{"compound": "(0 1 0)-oriented HgMg₂S₃ surface", "space_group": "Fdd2", "method": "r²SCAN", "γ_surf [J/m^2]": 0.47}
{"compound": "Sr₃Mg₈CrP₈O₃₂", "space_group": "P1̄", "method": "PBE0", "computed smallest direct gap [eV]": 4.52, "ρ_calc [g/cc]": 3.01, "energy above the convex hull of competing phases [meV/atom]": 21}
{"compound": "hexaindium heptasulfide", "space_group": "P2₁/m", "method": "DD-RSH-CAM with spin-orbit coupling", "computed excess of the smallest direct bandgap over the fundamental bandgap at the DD-RSH-CAM level [eV]": 0.00}
{"compound": "Sc3Sb2Te", "space_group": "Immm", "method": "r2SCAN+rVV10", "ΔEf [eV atom⁻¹]": -1.23}
{"compound": "Ta₃In₂Se₆", "space_group": "P6̄m2", "method": "r2SCAN+rVV10", "ΔEf [eV atom⁻¹]": -0.78}
{"compound": "Fe₂Cs₄O₅", "space_group": "C2/c", "system": "face: (1 1 -1)", "method": "a search for surface states (r2SCAN+U)", "computed in-gap extent of occupied surface states above the bulk VBM [eV]": 0.19}
{"compound": "WO3", "space_group": "P4/nmm", "system": "(001) surface", "method": "band alignment in G0W0 (on r2SCAN's bands)", "G0W0 ionization potential [eV]": 8.57, "E_vac − E_CBM (G0W0, most stable face) [eV]": 6.84, "experimental value": "WO3 (P21/c): electron affinity 6.4 eV"}
{"compound": "(112̄6)-oriented ordered Hg₀.₂Cd₀.₈Te surface", "space_group": "R3m", "method": "r2SCAN+rVV10", "remark": "perhaps lowered by a distortion", "γ_surf [J/m^2]": 0.47}
{"compound": "ordered Cd₀.₂₅Zn₀.₇₅Te", "space_group": "P4̄3m", "method": "derived from HSE06, and from the study of doping limits (r2SCAN+rVV10, against HSE06's band edges)", "doping-limit window width [eV]": 2.29}
{"compound": "(1 2 1)-oriented Cu₄Zr₃Si₄ surface", "space_group": "Immm", "method": "r²SCAN", "γ_surf [J/m^2]": 1.55}
{"compound": "T′-La2CuO4", "space_group": "I4/mmm", "method": "r²SCAN", "magnetic moment per atom [μ_B/atom]": 0.00}
{"compound": "VNb₂Se₄", "space_group": "C2/m", "method": "r2SCAN+rVV10", "ΔEf [eV atom⁻¹]": -1.07}
{"compound": "NaCl-type barium monosulfide", "method": "HSE", "magnetic moment per atom [μ_B/atom]": 0.00}
{"compound": "Ti₃SiN₂", "space_group": "P6₃/mmc", "method": "r²SCAN", "bulk elastic modulus [GPa]": 219}
{"compound": "Ru₂B₃", "space_group": "P6₃/mmc", "system": "neutral B-site vacancy", "method": "r²SCAN", "neutral vacancy formation energy E_f for the highest-electronegativity element [eV]": 0.71, "vacancy-induced Δμ_tot [μ_B]": 0.00}
{"compound": "GeS3", "space_group": "P21/m", "system": "wavelength: 450", "method": "HSE06 with independent particles, at long wavelengths", "independent-particle refractive index n(λ → ∞) from the HSE06 band structure": 3.13, "static-limit birefringence Δn(0) at the HSE06 independent-particle level": 0.500, "experimental value": "GeS3 (amorphous): refractive index 2.113 (at 589 nm)"}
{"compound": "Nb5In", "space_group": "P4/mmm", "method": "r²SCAN", "shear modulus of elasticity [GPa]": 47, "Young's modulus [GPa]": 129}
{"compound": "(0 3 2̄)-oriented RuZr₁₅O₃₂ surface", "space_group": "P1", "method": "r²SCAN", "remark": "may be polar", "γ_surf [J/m^2]": 1.27}
{"compound": "TiPt₂Si", "space_group": "Cmcm", "method": "r²SCAN", "shear modulus of elasticity [GPa]": 76, "Young's modulus [GPa]": 204}
{"compound": "spinel MgGa2O4", "space_group": "Fd-3m", "method": "HSE", "ΔEf [eV atom⁻¹]": -2.23}
{"compound": "(1 0 0)-oriented MnCdI₄ surface", "space_group": "C2/m", "method": "HSE06, as a correction to r2SCAN+rVV10", "ionization energy (HSE06) [eV]": 6.57, "electron affinity (EA) from the HSE06 hybrid functional [eV]": 3.90}
{"compound": "LaBi7In8O24", "space_group": "P1", "method": "r2SCANh", "magnetic moment per atom [μ_B/atom]": 0.00}
{"compound": "ordered Ag₂Ga₀.₁₂₅Al₀.₈₇₅BO₄", "space_group": "I4̄", "method": "HSE", "ΔEf [eV atom⁻¹]": -1.71}
{"compound": "InGaAl2O6", "space_group": "C2/c", "method": "HSE", "computed band-gap energy [eV]": 3.60}